Calculated properties

Q: What does r2SCAN give for K3PtIn3O8 [R-3m]?
A: The mean K Bader volume is 18.2 Å³, the mean Pt Bader volume is 13.2 Å³, the mean In Bader volume is 12.4 Å³ and the mean O Bader volume is 14.3 Å³.

Q: What does r2SCAN give for Sr3CaPd [C2/m]?
A: The mean Sr Bader volume is 41.5 Å³, the mean Ca Bader volume is 29.0 Å³ and the mean Pd Bader volume is 63.1 Å³.

Q: What does r2SCAN give for Ba3Zn4Ga4 [Immm]?
A: The mean Ba Bader volume is 28.2 Å³, the mean Zn Bader volume is 22.4 Å³ and the mean Ga Bader volume is 26.5 Å³.

Task: estimate the r2SCAN result for LaCu2In [Pmma].
Answer: mean La Bader volume 23.7 Å³, mean Cu Bader volume 15.6 Å³ and mean In Bader volume 27.9 Å³

Q: What does r2SCAN give for HfNi4Ir [F-43m]?
A: The mean Hf Bader volume is 11.8 Å³, the mean Ni Bader volume is 11.0 Å³ and the mean Ir Bader volume is 18.9 Å³.

Q: What does r2SCAN give for YZrZn10 [Pmmm]?
A: The mean Y Bader volume is 16.5 Å³, the mean Zr Bader volume is 17.1 Å³ and the mean Zn Bader volume is 15.8 Å³.

Q: What does r2SCAN give for Cu5Sn2S7 [Cc]?
A: The mean Cu Bader volume is 13.6 Å³, the mean Sn Bader volume is 18.6 Å³ and the mean S Bader volume is 24.0 Å³.

Q: What does r2SCAN give for CaPdF4 [P21/c]?
A: The mean Ca Bader volume is 11.7 Å³, the mean Pd Bader volume is 14.9 Å³ and the mean F Bader volume is 13.7 Å³.

Q: What does r2SCAN+rVV10 give for C6H4Cl8N2P4 [P21/c]?
A: The mean C Bader volume is 10.6 Å³, the mean H Bader volume is 6.1 Å³, the mean P Bader volume is 15.7 Å³, the mean N Bader volume is 13.3 Å³ and the mean Cl Bader volume is 31.6 Å³.

Task: estimate the r2SCAN result for Zr3Fe8Ge [R3m].
Answer: mean Zr Bader volume 14.1 Å³, mean Fe Bader volume 14.0 Å³ and mean Ge Bader volume 18.7 Å³

Task: estimate the r2SCAN result for WCoNi [Imm2].
Answer: mean W Bader volume 14.2 Å³, mean Co Bader volume 11.3 Å³ and mean Ni Bader volume 11.4 Å³

Task: estimate the r2SCAN result for CsLi(NH2)2 [P6222].
Answer: mean Cs Bader volume 35.8 Å³, mean Li Bader volume 3.2 Å³, mean N Bader volume 19.0 Å³ and mean H Bader volume 4.7 Å³

Q: What does r2SCAN give for MgHfZnIn [Pmmm]?
A: The mean Mg Bader volume is 6.3 Å³, the mean Hf Bader volume is 19.5 Å³, the mean Zn Bader volume is 22.5 Å³ and the mean In Bader volume is 28.4 Å³.

Q: What does r2SCAN+rVV10 give for TaBS [P-3m1]?
A: The mean Ta Bader volume is 11.5 Å³, the mean B Bader volume is 8.6 Å³ and the mean S Bader volume is 22.0 Å³.

Q: What does r2SCAN give for Zr6In2C [P4/mmm]?
A: The mean Zr Bader volume is 18.4 Å³, the mean In Bader volume is 30.1 Å³ and the mean C Bader volume is 14.8 Å³.

Task: estimate the r2SCAN result for NiIr2InB [P4/mmm].
Answer: mean Ni Bader volume 11.1 Å³, mean Ir Bader volume 17.9 Å³, mean In Bader volume 14.2 Å³ and mean B Bader volume 6.0 Å³

Q: What does r2SCAN+rVV10 give for KNiPaTe3 [P21/m]?
A: The mean K Bader volume is 22.1 Å³, the mean Ni Bader volume is 15.5 Å³, the mean Pa Bader volume is 21.8 Å³ and the mean Te Bader volume is 41.7 Å³.

Q: What does r2SCAN+rVV10 give for Cs6OTe2 [Fm-3m]?
A: The mean Cs Bader volume is 38.4 Å³, the mean O Bader volume is 16.8 Å³ and the mean Te Bader volume is 61.4 Å³.

Task: estimate the r2SCAN result for KBaCoH6 [F-43m].
Answer: mean K Bader volume 19.6 Å³, mean Ba Bader volume 27.2 Å³, mean Co Bader volume 11.1 Å³ and mean H Bader volume 10.1 Å³

Task: estimate the r2SCAN result for Tm2Mn12P7 [P-6].
Answer: mean Tm Bader volume 14.1 Å³, mean Mn Bader volume 11.3 Å³ and mean P Bader volume 18.1 Å³

Task: estimate the r2SCAN+rVV10 result for Y3GeTe2 [Immm].
Answer: mean Y Bader volume 16.8 Å³, mean Ge Bader volume 36.7 Å³ and mean Te Bader volume 40.1 Å³

Q: What does r2SCAN give for AgPuTiS4 [Imma]?
A: The mean Ag Bader volume is 22.9 Å³, the mean Pu Bader volume is 19.7 Å³, the mean Ti Bader volume is 9.3 Å³ and the mean S Bader volume is 26.2 Å³.

Q: What does r2SCAN+rVV10 give for NiCo5Te12 [C2/m]?
A: The mean Ni Bader volume is 12.2 Å³, the mean Co Bader volume is 12.0 Å³ and the mean Te Bader volume is 28.6 Å³.

Task: estimate the r2SCAN result for LaEuH5 [I41md].
Answer: mean La Bader volume 20.8 Å³, mean Eu Bader volume 19.1 Å³ and mean H Bader volume 9.4 Å³

Q: What does r2SCAN+rVV10 give for TlLaSnBr6 [P-31c]?
A: The mean Tl Bader volume is 33.4 Å³, the mean La Bader volume is 21.9 Å³, the mean Sn Bader volume is 23.3 Å³ and the mean Br Bader volume is 42.5 Å³.

Task: estimate the r2SCAN result for Bi14MoO24 [I4/m].
Answer: mean Bi Bader volume 19.5 Å³, mean Mo Bader volume 14.5 Å³ and mean O Bader volume 14.6 Å³

Task: estimate the r2SCAN+U result for FeHf(SO4)3 [Cc].
Answer: mean Fe Bader volume 9.4 Å³, mean Hf Bader volume 10.0 Å³, mean S Bader volume 3.5 Å³ and mean O Bader volume 16.3 Å³

Task: estimate the r2SCAN result for MgTa2B6 [P6/mmm].
Answer: mean Mg Bader volume 4.5 Å³, mean Ta Bader volume 11.8 Å³ and mean B Bader volume 8.9 Å³

Task: estimate the r2SCAN result for ScMg3Zn8 [R3m].
Answer: mean Sc Bader volume 12.6 Å³, mean Mg Bader volume 6.7 Å³ and mean Zn Bader volume 20.2 Å³

Task: estimate the r2SCAN result for MgZr2O5 [Cmcm].
Answer: mean Mg Bader volume 5.0 Å³, mean Zr Bader volume 10.5 Å³ and mean O Bader volume 16.3 Å³

Q: What does r2SCAN give for Ca3Rh2Si4 [C2/m]?
A: The mean Ca Bader volume is 13.7 Å³, the mean Rh Bader volume is 23.4 Å³ and the mean Si Bader volume is 22.1 Å³.

Task: estimate the r2SCAN result for Dy2NiAs2 [P63/mmc].
Answer: mean Dy Bader volume 16.4 Å³, mean Ni Bader volume 15.1 Å³ and mean As Bader volume 27.1 Å³